Simulation summary

Ga-O hydrolysis step in acidic wet etching of Ga$_2$O$_3$ (modeled by the GaF$_2$(H$_2$O)-OGa(OH)$_2$(H$_2$O) cluster) with aqueous H$_3$O⁺, 3 further explicit waters, etchant at 1 mol/L, hydrolysis | PBE0-D3(BJ)/SMD//B3LYP-D4 (remark: this method missed its lab check; the metal has fewer neighbors than in many solids, so may react far more easily than its film; the metal may hold too few waters; ωB97M-V's barriers on metals are below measured ones; forms with a further bridge, which can be much lower, were left out) | maximum Gibbs energy rise from the reactants or any minimum to a later transition state at 25 °C 42.6 kJ mol⁻¹ | log10 k (Eyring, per bond, k in s⁻¹, 25 °C, 1 M etchant) 5.3
monoclinic hafnium(IV) oxide (P2$_1$/c, monoclinic), Mg on the Hf site adjacent to S on the O site, charge +2, at a 3-fold site of O, C1 symmetry | PBEsol at r2SCAN's lattice | ⟨d(S–O)⟩ over 2 O neighbors of the defect S 1.601 angstrom
bare a-Al$_2$O$_3$, one impact of a neutral 50 eV Ar atom, incident along the normal, on a line that passes 0.79 Å from O 0.6 Å below the top and 0.88 Å from Al 1.2 Å below the top, slab at 0 K, at the moment of the greatest force on the projectile | RPBE on r2SCAN geometries (remark: not checked against measurements; one trajectory, not a mean; a learned potential made the glass) | system potential energy measured from that of the unperturbed target and the free projectile 22.29 eV
bare, unpassivated (110) GaAs, intact adsorbed WF6, coverage 0.74 per nm² | r2SCAN on r2SCAN+rVV10 geometries | vacuum level with the adsorbate relative to that of the adsorbate-free surface 0.48 eV
(101) face of alpha-cristobalite SiO$_2$ carrying 4.9 hydroxyls per square nanometre as single silanols, N atom (in C16H41HfN4; bonded to 2 C and Hf; N-C 1.46 Å, N-Hf 2.11 Å) of reacted Hf(NEt2)4 (turned into C16H41HfN4 (with H from the slab, on O)), coverage 0.61 per nm² | PBEsol ΔSCF on r2SCAN+rVV10 geometries (remark: not checked against measurements; other products may be lower) | nitrogen 1s core-electron binding-energy shift relative to N bonded to 2 C and Hf in gaseous Hf(NEt2)4 -0.55 eV
a-Si$_3$N$_4$ with 4.3 F/nm² and 4.3 NH/nm², C atom (bonded to H and 2 C; one of 3 alike) of intact adsorbed pyridine, coverage 0.86 per nm² | PBEsol ΔSCF on r2SCAN+rVV10 geometries (remark: its lab check passed, but had no case like this; one small patch, and a learned potential made the glass; the surface is metastable, as it has a lower form; less sure, as electrons probably drifted into a level that the hole pulls down) | C 1s core ionization energy (relative to the vacuum level of the surface with no adsorbate, calibrated using one experimental peak) 291.21 eV
carborundum (F$\bar{4}$3m, cubic), helium interstitial at the C-core Lomer edge dislocation, Burgers vector 1/2⟨110⟩, line along ⟨110⟩, glide plane (001), core structure: 5/7 ring, one defect per 12.3 Å of line | r2SCAN meta-GGA (remark: the crystal between the cell's cores is strongly sheared) | shortest interatomic distance from He in the bulk crystal (charge state 0) 1.94 angstrom | Löwdin atomic charge on He in the bulk (q = 0) 0.14 e | V$_{rel}$ in bulk (charge state 0) 3.9 Å3
InGaZnO4 (P2/m), Li on Zn's site next to W on In's site, Ga and Zn ordered in rows, charge +1, spin 1/2, on the In site with 6 O at a mean 2.19 Å, about C1 symmetry, nucleus: Zn with 4 O at 1.94 to 2.06 Å, 3.51 Å from the atom with the most spin | HSE06 hybrid DFT (remark: sensitive to the k-mesh; the isotropic part lacks core polarization) | isotropic hyperfine coupling constant of ⁶⁷Zn 4.36 MHz | axial component (A∥ − A$_{iso}$)/2 of the ⁶⁷Zn hyperfine tensor 0.28 MHz
otherwise clean Ge(001)-2×1, with one Ga atom as the first atom's partner in its dimer, reaction Cl* + H* → HCl(g) (recombinative desorption) at neighbouring atoms of two dimers in one row (Ge-Cl and Ge-H), 2.56 nm² cell | RPBE//r2SCAN+rVV10 (remark: r2SCAN+rVV10 missed its lab check on barriers; the saddle may be that of another motion) | reaction barrier 1.56 eV | reverse reaction barrier relative to the adsorbed product state 0.05 eV
molybdenum substituted for silicon at the (101) twin boundary in MnP-structured NiSi, 0.99 solute atoms per nm² | LAK + Landauer transport (remark: the same calculation in r2SCAN missed its lab check on pure metals' clean boundaries; a lower structure may exist; may not be converged) | excess specific resistance relative to the clean boundary 0.25 fΩ m² | resistance-area product 2.00 fΩ m² | mean reflection coefficient for electrons 55.3 % | Landauer conductance per unit area 0.2761 ×10¹⁵ S/m²
CH$_3$Br* dissociation to CH$_3$* and Br* on the Mo/N termination of β-Mo$_2$N(001) | harmonic transition-state theory on rev-vdW-DF2 (remark: this method missed its lab check on barriers; a structure isn't fully relaxed) | log₁₀ of the forward rate constant k$_f$ (s⁻¹) at 200 °C 10.7 | log₁₀ of the forward rate constant k$_f$ (s⁻¹) at 300 °C 11.2 | log₁₀ of the forward rate constant k$_f$ (s⁻¹) at 400 °C 11.5 | common logarithm of the rate constant of the back reaction in s⁻¹ per site, at 300 °C and unit coverages -6.3 | common logarithm of the reaction probability per molecule striking the surface from the gas at 300 °C 0.0
Si(100)-(2×1):F with one F per dimer atom, etch step F2(g) → F (on a further Si) + F (on the site's own Sn and its neighbour Si), with the surface's Sn-Si parted (the first reaction of F2 near the Sn-Si back bond of (*Si)2(*SiF)SnF; Sn in place of the reacting Si atom), 1.18 nm² cell | RPBE//r2SCAN+rVV10 (remark: not checked against measurements) | energy of adsorption before reaction (negative = favourable) 0.24 eV | ΔE (separated reactants → product) -5.82 eV
non-crystalline Ga$_2$O$_3$, Ga atom (bonded to 4 O at 1.81 to 1.90 Å), defect-free, quenched sample 8 | r2SCAN with semicore states (remark: such values missed their lab check; a learned potential made the glass) | NQCC C_Q for Ga-71 23.0 MHz
CH$_3$CH(CH$_3$)OH(a) → CH$_3$CH(CH$_2$)OH(a) + H(a) on Rh(111) precovered with 1.3 hexafluoroacetylacetonato ligands/nm², 1.57 nm² cell, hfac: hexafluoroacetylacetonate | RPBE//rev-vdW-DF2 (remark: the clean surface's cell may differ in width) | ΔE$_a$,app (covered − clean), with gas-phase reference states -0.36 eV
bare AlN(10-10), ordered monolayer of the phosphonic acid C6H6F9O3P (R-PO(OH)2 → RPO3H* + H*, R = 1H,1H,2H,2H-perfluorohexyl, H* on a surface anion), 2.59 molecules per nm², 2 per cell | r2SCAN+rVV10 on rev-vdW-DF2 geometries (remark: not checked against measurements; protons moved, so the layer isn't quite the equation's product) | per-molecule reaction energy ΔE$_r$ (from the uncoated surface and gaseous reactant, ΔE$_r$ < 0 favorable) -7.33 eV
ordered Mg$_{0.5}$Zn$_{0.5}$Se (P$\bar{4}$m2, tetragonal), As interstitial, an ordered alloy, in the growth that favours it most, with chemical potentials relative to the elements of 0 eV for As | r2SCAN+rVV10 with HSE06 band edges (remark: a lower state may be missing; not checked against measurements) | E$_f$(q = +1, E$_F$ = E$_{VBM}$) 1.32 eV | E$_f$(q = 0, E$_F$ = E$_{VBM}$) 2.87 eV | E$_f$(q = -1, E$_F$ = E$_{VBM}$) 4.85 eV | E$_f$(q = -2, E$_F$ = E$_{VBM}$) 8.59 eV | midgap formation energy 2.79 eV
wurtzite zinc monoxide (P6$_3$mc, hexagonal), Te on the O site, net spin 0 μB at charge +6 and 1 μB at charge +5 | HISS (remark: the same atoms are lower as another defect; it has rearranged away from the named sites; one charge is never the lowest (negative U); an unsure charge correction; from an extrapolated curve; such values missed their lab check) | lattice relaxation energy in charge state +5, starting from the relaxed structure of charge state +6 2.37 eV
perovskite SrZrO3 with 1 Ce for Zr in 8 formula units, stress-free, space group P-1, pseudocubic axes a ≤ b ≤ c | PBEsol on r2SCAN+rVV10 geometries (remark: not checked against measurements) | site-averaged aa component of the Ce Born effective charge tensor 5.36 e | ⟨Z*$_{bb}$⟩ of Ce 5.33 e | average c-axis Born charge of cerium 5.44 e | site-averaged aa component of the O Born effective charge tensor -2.78 e | ⟨Z*$_{bb}$⟩ of O -2.80 e | average c-axis Born charge of oxygen -2.79 e
Cu(C$_2$H$_4$) on the Al/Cu-terminated (101) facet of the θ phase of CuAl$_2$ | RPBE//rev-vdW-DF2 (remark: the same calculation in rev-vdW-DF2 missed its lab check) | formation energy E$_f$ with respect to solid copper and gaseous CH$_4$ and H$_2$ 2.22 eV
aqueous peracetic acid oxidizing the Si-Si bond of the SiGe model cluster SiF$_3$-Si(SiH$_3$)(GeH$_3$)$_2$, 3 further explicit waters, etchant at 1 mol/L, multistep oxidation | ωB97M-V/SMD//B3LYP-D4 (remark: this method missed its lab check; the change with temperature is unreliable) | maximum Gibbs energy rise from the reactants or any minimum to a later transition state at 80 °C 52.2 kJ mol⁻¹ | log10 k (Eyring, per bond, k in s⁻¹, 80 °C, 1 M etchant) 5.1
MgO (Fm-3m), Fe on Mg's site, charge 0, spin 2, about C2h symmetry, nucleus: O with 5 Mg at 2.06 to 2.10 Å and 1 Fe at 2.15 Å, 2.15 Å from the atom with the most spin, mean of 4 alike | PBEsol on HSE06 geometries | ¹⁷O A$_{iso}$ -10.4 MHz | ¹⁷O anisotropic hfi parameter (A∥ − a)/2 -2.09 MHz | oxygen-17 quadrupole coupling constant (QCC) -0.94 MHz | Voronoi spin population of the atom 0.063 electrons
In3AlAs4 (P-43m), Sc on Al's site, an ordered alloy, with the pure elements as reservoirs | rev-vdW-DF2 with HSE06 band edges (remark: not checked against measurements) | midgap formation energy -0.47 eV | preferred defect charge q with the electron chemical potential at mid-gap 0.00 e
decomposition of SiHI$_3$* into SiHI$_2$* and I* over Si/Ti-terminated TiSi$_2$(131) in the C54 phase (lattice constants ordered a < b < c) | harmonic transition-state theory on rev-vdW-DF2 (remark: this method missed its lab check on barriers; it probably has a faster way to split; further bonds break past the saddle) | log₁₀ of the forward rate constant k$_f$ (s⁻¹) at 200 °C 12.4 | log₁₀ of the forward rate constant k$_f$ (s⁻¹) at 300 °C 12.4 | log₁₀ of the forward rate constant k$_f$ (s⁻¹) at 400 °C 12.5 | common logarithm of the rate constant of the back reaction in s⁻¹ per site, at 300 °C and unit coverages 3.5 | common logarithm of the reaction probability per molecule striking the surface from the gas at 300 °C 0.0
gaseous TiCl2(NH2)2, name: diamidodichlorotitanium | G0W0@ωB97X-D3(BJ)//ωB97X-D3(BJ) (remark: not checked against measurements) | electron binding energy of occupied level 7, numbered downward from the highest with degenerate levels taken together 12.5 eV | electron binding energy of occupied level 8, numbered downward from the highest with degenerate levels taken together 12.8 eV | electron binding energy of occupied level 9, numbered downward from the highest with degenerate levels taken together 13.9 eV | electron binding energy of occupied level 10, numbered downward from the highest with degenerate levels taken together 17.0 eV | electron binding energy of occupied level 11, numbered downward from the highest with degenerate levels taken together 24.0 eV | electron binding energy of occupied level 12, numbered downward from the highest with degenerate levels taken together 26.5 eV